Simulation summary

* non-crystalline Ga-Zn oxide of metal composition Ga:Zn = 1:5, Zn atom (with a share of the trapped electrons; neighbours O at 1.94, 2.02 and 2.06 Å; nearest metal Zn at 2.38 Å; 2.4 Å from the defect) at interstitial H (charge -1; as a hydroxyl; nearest metals Zn at 2.3 Å, Zn at 2.3 Å, Zn at 2.4 Å, Zn at 2.4 Å and Zn at 2.5 Å): LAK on r2SCAN geometries (remark: such values missed their lab check; a learned potential made the glass; it may ionize in a larger cell; metals trap two of the electrons, and in HSE06 such forms are almost never as stable as charge +1; includes a lasting rearrangement of the glass) QCC C_Q for Zn-67 -16.5 MHz, η (EFG) 0.75